{"formula": "tetragonal AgBGeS₄", "sg": "#82", "xc": "WC", "electron effective mass m* [m₀]": 0.38}
{"formula": "Li2Ta2SeO3", "sg": "P3m1", "xc": "PBEsol", "remark": "doubtful", "electron effective mass m* [m₀]": 0.54}
{"formula": "triclinic Co₈P₈Te₅Se₃", "sg": "#1", "case": "under biaxial strain of -3% in the (001) plane", "xc": "HSE06", "electron effective mass m* [m₀]": 1.08}
{"formula": "tetragonal CSe₂", "sg": "#136", "xc": "GLLB-SC", "electron effective mass m* [m₀]": 1.40}
{"formula": "trigonal Ga₃AlTeSe₃", "sg": "#156", "case": "under an applied pressure of 1 GPa", "xc": "r2SCAN+D3(BJ)", "electron effective mass m* [m₀]": 0.43}
{"formula": "cubic BaGeBr₆", "sg": "#225", "xc": "SOGGA", "electron effective mass m* [m₀]": 0.41}
{"formula": "monoclinic C₆H₆ClN", "sg": "#11", "xc": "r2SCAN+D3(BJ)", "remark": "doubtful", "electron effective mass m* [m₀]": 4.55}
{"formula": "24R-SiC", "sg": "#160", "xc": "LAK", "electron effective mass m* [m₀]": 0.48, "measured": "SiC (phase not stated): electron mass 0.6 m_e"}
{"formula": "monoclinic In₃GaAl₂As₆", "sg": "#8", "case": "under biaxial strain of +2.4% in the (001) plane", "xc": "TASK", "electron effective mass m* [m₀]": 0.09}
{"formula": "ScSbSe₃", "case": "atomically thin sheet, biaxial strain ε∥ = +0.8%", "xc": "PBEsol", "electron effective mass m* [m₀]": 0.19}
{"formula": "trigonal Be₃Zn₃Se₄Te₂", "sg": "#156", "xc": "PBEsol", "electron effective mass m* [m₀]": 0.15}
{"formula": "orthorhombic SnO", "sg": "#64", "xc": "LDA", "remark": "doubtful: it relaxed to a cell whose proportions differ from the given one's by over 8%", "electron effective mass m* [m₀]": 0.23}